DFT results

A C atom (bonded to 2 H and C, and to Ru of the surface) of intact adsorbed C2H4 on RuAl(110) (clean surface) (θ = 1.00 nm⁻²) was studied in r²SCAN+rVV10, where its d(C–H) equals 1.08 Å, its carbon–carbon bond length equals 1.44 Å, its C(adsorbate)-Ru(surface) bond distance equals 2.15 Å and its height above the topmost non-hydrogen atom of the adsorbate-free surface equals 2.3 Å.
the second TS in the aqueous W-O bond-breaking reaction between NH3 and the WO2(OH)-OWO2OH cluster model of WO3 (3 further explicit waters, etchant at 1 mol/L, a path on which the metal first binds the new group; at this point: W-O breaks) was studied in ωB97M-V/SMD//B3LYP-D4, where its net atomic charge of the tungsten centre from intrinsic atomic orbitals equals 2.09 e and its intrinsic atomic orbital (IAO) charge of the departing oxygen equals -0.80 e.
Pt2Sn3 [P63/mmc] (r2SCAN structure) was studied in HSE, where its Sharvin conductance per unit area through the (0001) plane equals 0.378 ×10¹⁵ S/m², its Sharvin conductance per unit area through the (10-10) plane equals 0.577 ×10¹⁵ S/m², its Sharvin conductance per unit area through the (11-20) plane equals 0.590 ×10¹⁵ S/m² and its Sharvin conductance per unit area through the (10-11) plane equals 0.562 ×10¹⁵ S/m².
Within HSE, La on Hf's site next to interstitial H in monoclinic HfO2 [P21/c] (net spin 0 μB at charge 0 and 1 μB at charge -1) (remark: one charge is never the lowest (negative U); the host also self-traps holes; such values missed their lab check) is found to have a PL FWHM (0 K, hole capture, initial charge -1) of 0.53 eV.
The band of the O-H stretch of hydrogen-bonded OH bonded to Ge (one mode per cell) at the reacting site after the step O-H* + Hf(NEtMe)4 → O-Hf(NEtMe)3* + HNEtMe on Ge(100)-(2×1), with one OH and one H on each dimer, and every OH on the same side of the row (1.3 nm² cell) was studied in r²SCAN+rVV10 (remark: the product may have lower forms; rough for a hydrogen-bonded group), where its anharmonic frequency (Morse estimate) equals 2955 cm⁻¹.
Within r²SCAN, an unsupported (001) film with a thickness of 1.49 nm, made of TiSi2 [Fddd, orthorhombic] (cell axes a, b, c in order of increasing length, atomic layers: 7, temperature: 300 K, transport direction: [100]) (remark: not checked against measurements) is found to have a ballistic conductance per unit width at E − E_F = -0.2 eV of 10.1 G₀/nm, a ballistic conductance per unit width at E − E_F = -0.1 eV of 9.23 G₀/nm, a ballistic conductance per unit width at E − E_F = +0.1 eV of 9.27 G₀/nm and a ballistic conductance per unit width at E − E_F = +0.2 eV of 11.9 G₀/nm.
The etch step (*N)2(*NCl)GaCl → the surface without it + GaCl(g) (GaCl leaving; once the site has reacted with 1 Cl2) on uncovered GaN (10-10) crystal face (0.99 nm² supercell) was studied in RPBE//r²SCAN+rVV10 (remark: not checked against measurements; a spin crossing wasn't calculated; it's only for a move to another site; the saddle may be that of another motion), where its forward barrier height ΔE‡ equals 2.74 eV and its largest forward energy span between any two states of the reaction profile, including desorption equals 4.68 eV.
Within rev-vdW-DF2//PBE0-D3(BJ), the gas-phase reaction MoO2Cl → MoO2 + Cl is found to have a reaction enthalpy Δ_rH at T = 298 K of 453.0 kJ/mol.
the reaction Rh(acac)3* → Rh(CH3C(O)CHC(CH2)O)(acac)2* + H* on Rh(111) precovered with 3.8 CO per nm² (1.57 nm² cell, acac: acetylacetonate) was studied in RPBE//rev-vdW-DF2 (remark: the barrier may be too high, as the path starts above the reactants' lowest state; any barrier to entering the layer is left out), where its E_a,app (from the gas-phase reactant) equals 1.80 eV.
Within PBEsol + non-self-consistent spin-orbit coupling on rescaled r²SCAN geometries, an isolated [110] wire in vacuum, 0.73 nm in diameter, of Au [Fm-3m, cubic] (7 atoms per unit cell, T = 300 K, transport along the wire axis) (remark: not checked against measurements) is found to have a G_ball of 5.23 G₀, a ballistic conductance per unit cross-sectional area of 0.983 ×10¹⁵ S/m², a ratio of ballistic conductance per cross-sectional area to that of the bulk of 1.07 and a fraction of bulk conductivity at the same constant scattering time of 1.11.
the aqueous oxidation of the Si-Si bond of SiF3-SiH3 (a cluster model of silicon) by HO2⁻ (3 further explicit waters, etchant at 1 mol/L, multistep oxidation) was studied in LC-ωPBE-D3(BJ)/SMD//B3LYP-D4 (remark: this method missed its lab check; the change with temperature is unreliable), where its base-10 logarithm of the per-bond Eyring rate in s⁻¹ at 80 °C and an etchant concentration of 1 mol L⁻¹ equals 2.5.
Within r²SCAN + Landauer transport, the Ag-decorated Σ9 (221)[1-10] symmetric tilt grain boundary in fcc Cu (substitutional solute on the Cu site, 5.21 atoms nm⁻²) (remark: this method missed its lab check on pure metals' clean boundaries; the solute changed the boundary's structure) is found to have an excess specific resistance relative to the clean boundary of -0.026 fΩ m², an area-specific resistance of 0.222 fΩ m², an average electron reflection coefficient of 20.2 % and an area-normalised Landauer conductance, G/A of 0.9093 ×10¹⁵ S/m².
An O atom (bonded to 3 Ga; to 3 Ga and 1 Zn without the defect; 2.75 Å from the defect) at an O vacancy holding one H (charge -1; as H on metal; the missing O was bonded to 3 Ga; nearest metals Ga at 1.6 Å, Ga at 1.8 Å, Ga at 2.1 Å, Ga at 3.4 Å and Ga at 3.4 Å) in a-Ga-Zn-O (cation ratio Ga:Zn = 5:1) was studied in r²SCAN (remark: not checked against measurements; a learned potential made the glass; metals trap two of the electrons, and in HSE06 such forms are almost never as stable as charge +1; without the cell's charged background, about 0.2 eV higher per unit of positive charge; with the core hole its sign may differ), where its O 1s binding energy shift without final-state effects, relative to the O average in the defect-free film equals 0.40 eV and its O 1s binding energy shift without final-state effects, relative to the same atom in the absence of the defect equals -0.37 eV.
splitting of chemisorbed CH2NH2 into adsorbed CH2NH and a hydrogen adatom on Al-terminated Al3Ti(110) was studied in rev-vdW-DF2, where its r(N···H) of the scissile bond in the transition structure equals 1.45 Å, its modulus of the imaginary harmonic frequency of the transition structure on a rigid slab equals 1218 cm⁻¹ and its ΔE_ZPE‡ for the forward reaction equals -0.21 eV.
Within GGA-PBEsol, Sn replacing Si (SnSi) in NiSi2 [Fm-3m, cubic] (remark: not checked against measurements) is found to have a V_rel of 10.8 Å^3, a formation energy sensitivity to equibiaxial tensile strain in the (001) plane, ∂E_form/∂ε of -62 meV/% and a strain coefficient of the formation energy for uniaxial stress along [100], tension positive of -18 meV/%.
Within PBEsol on rescaled r²SCAN geometries, an isolated [110] wire in vacuum, 1.24 nm in diameter, of TaP [I41md, tetragonal] (Ta18P18 per period, 36 atoms in total) (remark: not checked against measurements; partly reconstructed from the ideal cut) is found to have an energy per atom relative to the bulk crystal at 0 K of 0.682 eV atom⁻¹ and an effective surface energy γ_eff at 0 K (excess energy per nominal area) of 2.18 J/m2.